{"formula": "Co3Al", "sg": "Fm-3m", "xc": "SOGGA", "density of states within about 0.4 eV of the Fermi level [states/eV per atom]": 1.197, "spin polarisation near the Fermi level [%]": -65.53, "largest spin moment on one atom [μB]": 1.724}
{"formula": "NaCl-type thorium(IV) carbide", "case": "P_C center, 1 in every 16 substituted", "xc": "PBEsol", "density of states within about 0.4 eV of the Fermi level [states/eV per atom]": 0.522}